First-principles data

We ran PBEsol ΔSCF on r2SCAN+rVV10 geometries on an N atom (bonded to 2 C and Zr, and to Ir of the surface; one of 3 alike) of intact adsorbed ZrCp(NMe2)3 on pristine iridium (111) substrate (θ = 0.98 nm⁻²) (remark: not checked against measurements; at best metastable, as a reacted form is lower) and found that its core-level N 1s binding-energy shift (relative to N bonded to 2 C and Zr in gaseous ZrCp(NMe2)3, a mean over 3 such atoms, after adding the adsorbate-free surface's work function) is 1.63 eV.
We ran HSE06 ΔSCF on an N atom (bonded to 1 Al at 1.90 Å and 3 Ga at 1.95 to 2.00 Å; 3.1 Å from the defect's centre; 6.1 Å into the Al0.25Ga0.75N from the interface at the Ga face (0001) of GaN) at an N vacancy (charge 0; spin moment 1 μB; 6.1 Å into the Al0.25Ga0.75N from the interface at the Ga face (0001) of GaN) in a stack of coherently strained Al0.25Ga0.75N on GaN(0001) (remark: atoms' shifts narrowly missed their lab check; one small model of the interface; the alloy is an ordered stand-in; the mean of any spin-split line) and found that its E_B(N 1s, with defect) − E_B(N 1s, same atom without defect) is 0.00 eV.
When an N atom (bonded to 1 C at 1.55 Å and 2 Si at 1.78 to 1.80 Å; bonded to the added C; 0.9 Å into the 4H-SiC from the interface) at C on Si's site (charge 0; 0.9 Å into the 4H-SiC from the interface) in a stack of nitrided SiO2 on 4H-SiC(11-20) is calculated with PBEsol ΔSCF on HSE06 geometries (remark: atoms' shifts narrowly missed their lab check; one small model of the interface), the E_B(N 1s, with defect) − E_B(N 1s, same atom without defect) is 0.34 eV, the N 1s binding-energy shift excluding final-state screening, vs. the same atom with no defect is 0.43 eV and the screening part of the defect-induced N 1s core-level shift (same atom, with vs. without the defect) is -0.09 eV.
When an N atom (in H3N2; bonded to 2 H and N, and to In of the surface) of the adsorbed product of the step N2H4 → NHNH2* + H* (N2H4 dissociates at a bond to H) on clean InP(110) surface (θ = 0.68 nm⁻²) is calculated with PBEsol ΔSCF on r2SCAN+rVV10 geometries (remark: not checked against measurements; the product may have lower forms), the N 1s binding energy shift relative to N bonded to 2 H and N in gas-phase N2H4 is -1.07 eV.